Calculated properties

DFT (r2SCAN) predicts that tetragonal intermetallic Nb3Ni4 [I4/mmm] (biaxial ε∥ = -0.75%, (110) plane) has a D(E) averaged from about 0.2 eV below to about 0.2 eV above EF of 0.606 states/eV per atom, an elastic strain energy of 2.027 meV per atom and an average in-plane stress (tensile positive) of -2.796 GPa.